First-principles data

With optB86b-vdW on r2SCAN geometries, we obtain for interstitial V in TiN (space group Fm-3m) (remark: not checked against measurements) a solution energy (against bulk V) of 7.79 eV.

Calculations on an interstitial He atom in ruthenium monosilicide (RuSi) (space group Pm3̄m, No. 221) (He dissolved from He gas into its most stable position, adjacent to 1 Si and 1 Ru) with DFT (r2SCAN) (remark: not checked against measurements) yield a solution energy (without zero-point energy) of 6.10 eV and a solution energy (with zero-point energy) of 6.23 eV.

Calculations on one Ar atom in amorphous GeSe (at one cell's lowest site, centred 3.36 Å from the nearest atom of the undisturbed glass, closest contact Ar to Se 3.46 Å) with PBE0-D3(BJ) on r2SCAN+rVV10 geometries (remark: not checked against measurements; a learned potential made the glass) yield a solution energy (from the free gas, negative if bound) of -0.19 eV.

Calculations on Ag incorporated on the Al sublattice in rhodium aluminide (RhAl) (space group Pm3̄m, No. 221) with DFT (r2SCAN) (remark: not checked against measurements) yield a solution energy (against bulk Ag and bulk Al) of 2.43 eV.